Computed values

formula; symmetry; system; theory; remark; result
amorphous Ga-Zn oxide (Ga:Zn = 5:1); -; "O atom (bonded to 2 Ga and 1 Zn; 3.58 Å from the defect) at an O vacancy (charge 0; the missing O was bonded to 3 Ga; nearest metals Ga at 1.6 Å, Ga at 1.7 Å, Ga at 2.1 Å, Zn at 2.8 Å and Ga at 3.0 Å)"; DFT (r2SCAN); "such values missed their lab check; a learned potential made the glass; the sign means little, as η is near 1"; "C_Q(¹⁷O) 5.38 MHz; asymmetry parameter η of the electric field gradient tensor 0.90"
gas-phase silylation reaction SiBr₄ + Si₂Cl₆ → SiBr₃SiCl₃ + SiBrCl₃; -; -; transition-state theory with Eckart tunneling on ωB97M-V//ωB97X-D3(BJ); not checked against measurements; "log₁₀ of the rate coefficient in cm³ molecule⁻¹ s⁻¹ at 100 °C in the high-pressure limit -60.0; log₁₀ of the rate coefficient in cm³ molecule⁻¹ s⁻¹ at 200 °C in the high-pressure limit -50.6; log₁₀ of the rate coefficient in cm³ molecule⁻¹ s⁻¹ at 300 °C in the high-pressure limit -44.4; log₁₀ of the rate coefficient in cm³ molecule⁻¹ s⁻¹ at 400 °C in the high-pressure limit -40.1"
hydrogenated amorphous silicon, with 10% H (modelled as H12Si108); -; one Xe atom; r2SCAN+rVV10; "not checked against measurements; a learned potential made the glass; in some cells what the saddle joins is unconfirmed, or the barrier is only a lower bound for its path, or another electronic state may be lower, or a lower path may be missing, or one of the path's saddles is unconfirmed, so the barrier may be too low"; "median of ETS − E_gas for permeation over 5 cells (TS: highest point of the easiest path through the glass, gas: free-gas reference state) 6.20 eV; activation energy for permeation with ZPE correction (peak of the most favourable route through the glass, measured from the free gas, median across 5 cells) 6.22 eV; migration barrier from the lowest-energy site to the highest saddle point on the most favorable path through the glass, median across 5 simulation cells 5.92 eV; diffusion barrier including zero-point energy, from the lowest-energy site to the top of the easiest path through the glass (median over 5 cells) 5.92 eV"
tetragonal NbAl₃ (niobium trialuminide); I4/mmm; Ca incorporated on the Al sublattice, most stable of the symmetry-inequivalent sites, chemical-potential limits from the pure elements or the onset of spontaneous vacancies, other compounds neglected; RPBE on r2SCAN geometries; not checked against measurements; "heat of solution of bulk calcium at the Nb-rich limit 1.93 eV; heat of solution of bulk calcium at the Al-rich limit 2.49 eV"
Au/Al(111) (single adatom, 3% biaxial tensile strain); -; -; r2SCAN+rVV10; -; "nearest-neighbor Al distance at the saddle point of the minimum-barrier hop 2.42 Å; adatom z coordinate at the saddle point of the easiest hop, with the clean surface's topmost atom at z = 0 1.58 Å; net Bader charge at the saddle point of the lowest-energy hopping path -1.67 e; size of the adatom's Hirshfeld spin moment at the activated state of the easiest hop 0.00 μ_B"
tetragonal SrTiO3; I4/mcm; Mg on Ti's site next to interstitial H, charge -1, Cs symmetry, local vibrational mode: the 3rd highest of 3, a bend or wag of H across its bond to O; HSE06 at r2SCAN's lattice; the perfect host has unstable modes in r2SCAN; wave number within the harmonic approximation 979 cm-1
bare C54-TiSi2(001); -; "surface Ti atom (bonded to 7 Si, and to N of the adsorbate; 0.2 Å above the adsorbate-free surface's top heavy atom; one of 2 alike) beside intact adsorbed Ta(NtBu)(NEt2)3, coverage 0.64 per nm²"; PBEsol ΔSCF on r2SCAN+rVV10 geometries; "its lab check passed, but had no case like this; the thin slab distorts; the surface is metastable, as it has a lower form; partly dissociated, with a bond stretched by over 18%; at best metastable, as a reacted form is lower; a bond of the surface opens"; binding energy offset of the titanium 2p3/2 photoemission peak from the substrate's own peak 0.67 eV
the aqueous cleavage of the Si-Si bond of SiH2(SiH3)-SiH3 (a cluster model of silicon) by HF; -; 1 further explicit water, etchant at 1 mol/L, associative path; ωB97M-V/SMD//B3LYP-D4; this method missed its lab check; "contribution of the gas-phase electronic energy to Δ‡G at T = 25 °C 189.1 kJ/mol; implicit-solvent correction to the activation free energy at 25 °C -86.1 kJ/mol; ZPE contribution to ΔG‡ at 25 °C 7.8 kJ/mol; thermal enthalpy component of the free energy barrier at 25 °C 1.2 kJ/mol; entropy term (-TΔS) of the free energy barrier at 25 °C 37.2 kJ/mol"